[r²SCAN+D3(BJ)] CdSbI (space group P2_1/m): lowest zone-centre optic mode frequency (negative when imaginary) = 13.02 cm-1
[SevenNet-0 (machine-learned potential)] Cd5OS4 (space group I-4m2): lowest zone-centre optic mode frequency (negative when imaginary) = 36.95 cm-1
[DFT-PBEsol] CaPtZnAl2 (space group I4mm): lowest zone-centre optic mode frequency (negative when imaginary) = 98.89 cm-1
[DFT (LDA)] ordered Mg2Si0.25Sn0.75 (space group Pm-3m): lowest zone-centre optic mode frequency (negative when imaginary) = 75.04 cm-1
[PET-MAD-S 1.6 (machine-learned potential)] ordered Hg0.5Zn0.5S (space group Pmn2_1): lowest zone-centre optic mode frequency (negative when imaginary) = 25.24 cm-1
[DFT-PBEsol] ordered In0.4Ga0.2Al0.4As (space group Imm2): lowest zone-centre optic mode frequency (negative when imaginary) = 45.65 cm-1
[DFT-PBEsol] BaMnFeAs2 (space group I-4m2) (remark: doubtful): lowest zone-centre optic mode frequency (negative when imaginary) = 89.68 cm-1
[PET-OMat-S (machine-learned potential)] Co5Si (space group P4/mmm): lowest zone-centre optic mode frequency (negative when imaginary) = 126.8 cm-1
[DFT-PBEsol] Nb5Ru6Pt (space group Immm): lowest zone-centre optic mode frequency (negative when imaginary) = 78.33 cm-1
[PET-MAD-S 1.6 (machine-learned potential)] Pt7Ga2Sn (space group I4/mmm): lowest zone-centre optic mode frequency (negative when imaginary) = 51.77 cm-1
[DFT-PBEsol] Ca3Co4Ga2 (space group C2/m): lowest zone-centre optic mode frequency (negative when imaginary) = 75.17 cm-1
[PET-MAD-S 1.6 (machine-learned potential)] MgSnP (space group R-3m): lowest zone-centre optic mode frequency (negative when imaginary) = 39.10 cm-1
[PET-OMAD-S (machine-learned potential)] SrPdP (space group I4_1md): lowest zone-centre optic mode frequency (negative when imaginary) = 96.22 cm-1
[DFT-PBEsol] K2CdSnS4 (space group I-42m): lowest zone-centre optic mode frequency (negative when imaginary) = 66.81 cm-1
[DFT-PBEsol] Mg2CdHgSe4 (space group P3m1): lowest zone-centre optic mode frequency (negative when imaginary) = 22.81 cm-1
[DFT-PBEsol] HfTaNb (space group I4mm): lowest zone-centre optic mode frequency (negative when imaginary) = 111.6 cm-1
[MACE-MPA-0 (machine-learned potential)] BaGaAl (space group P4/nmm): lowest zone-centre optic mode frequency (negative when imaginary) = 60.55 cm-1
[DFT-PBEsol] LiLuS2 (space group I41/amd): lowest zone-centre optic mode frequency (negative when imaginary) = 77.02 cm-1
[PET-OMat-S (machine-learned potential)] ordered Hf0.2Zr0.8C (space group I4/mmm): lowest zone-centre optic mode frequency (negative when imaginary) = 102.5 cm-1
[DFT-r2SCAN] Cr2Pt6B (space group Fm-3m): lowest zone-centre optic mode frequency (negative when imaginary) = 61.49 cm-1
[MACE-MPA-0 (machine-learned potential)] TiPt2Cu (space group P4/mmm): lowest zone-centre optic mode frequency (negative when imaginary) = 93.48 cm-1
[DFT-PBEsol] Ru3PtGeSi3 (space group P4mm): lowest zone-centre optic mode frequency (negative when imaginary) = 61.87 cm-1
[PET-MAD-S 1.6 (machine-learned potential)] Ca4Au5In (space group P4/mmm): lowest zone-centre optic mode frequency (negative when imaginary) = 24.37 cm-1
[DFT-PBEsol] Pt3Ni4 (space group R-3m): lowest zone-centre optic mode frequency (negative when imaginary) = 36.74 cm-1
[DFT-PBEsol] CaAuAl (space group P4/nmm): lowest zone-centre optic mode frequency (negative when imaginary) = 66.81 cm-1
[MACE-MPA-0 (machine-learned potential)] Pb3Zn2S5 (space group C2/m): lowest zone-centre optic mode frequency (negative when imaginary) = -48.02 cm-1
[PET-OMat-S (machine-learned potential)] RhGa4 (space group P-42_1c): lowest zone-centre optic mode frequency (negative when imaginary) = 28.96 cm-1
[SevenNet-0 (machine-learned potential)] La2NiS (space group Cmcm): lowest zone-centre optic mode frequency (negative when imaginary) = 12.76 cm-1
[DFT-PBEsol] TiNi2 (space group P6_3/mmc): lowest zone-centre optic mode frequency (negative when imaginary) = -44.64 cm-1
[SevenNet-0 (machine-learned potential)] SrCa2Al (space group P4mm): lowest zone-centre optic mode frequency (negative when imaginary) = 63.23 cm-1
[PET-MAD-S 1.6 (machine-learned potential)] Ti3PN (space group Cmcm): lowest zone-centre optic mode frequency (negative when imaginary) = 170.7 cm-1
[MACE-MPA-0 (machine-learned potential)] BaPdSiGe2 (space group I4mm): lowest zone-centre optic mode frequency (negative when imaginary) = 92.94 cm-1